Computed values

formula, symmetry, case, method, result
GeBr4, I-42m, at 3 GPa, HSE06+D3, computed lowest direct band-gap energy E_dir 4.048 eV
rhombohedral SnU, R-3m, -, PBEsol, ΔHf 0.10 eV/atom
Co2PdPt2, C2/m, -, EAM (force field), bulk modulus B 241 GPa
SrMg5P4, P-3m1, -, r²SCAN, ΔHf -0.96 eV/atom
rhombohedral Cd2STe, R3m, R3m order with 50% unlike pairs, r²SCAN, energy difference ΔE with respect to the R3m arrangement having 25% dissimilar-atom pairs 2.695 meV/atom
Al6MoO12, R-3, -, PBEsol+DMFT, highest long-lived on-site d-electron moment in the paramagnetic (PM) phase 0.060 μ_B; largest instantaneous d-shell magnetic moment 1.543 μ_B
tetragonal Ni15CoFe4, P4/mmm, -3% uniaxial strain along [110], MEAM (force field), volume 11.0 Å³ per atom
tetragonal BiAlPb2O6, I4/m, -, LDA, computed bandgap energy 0.64 eV